Simulation summary

amorphous SiO2 surface bearing 4.1 OH groups per nm², MoO2Cl2 adsorbed on a full inhibitor layer of hexamethyldisilazane (bound by SiMe3(NHSiMe3) + H* → SiC3H9* + SiC3H11N; 2.8 per nm²), 1.45 nm² supercell | r2SCAN+rVV10 (remark: not checked against measurements; one patch of a glass that a learned potential made; the slab has a lower form) | molecular adsorption energy (negative if bound): -0.42 eV